compound; symmetry; case; functional; remark; result
Mn3FeZn2Al2; Fmmm; -; DFT-HSE06; doubtful; formation energy -0.1 eV/atom
monoclinic K2SrCd2Te4; C2/m; (010)-plane biaxial strain: -2.4%; DFT-HSE06; -; "longest distance from Te to its first shell of neighbours 2.967 Å; strain normal to the (010) plane 1.097 %"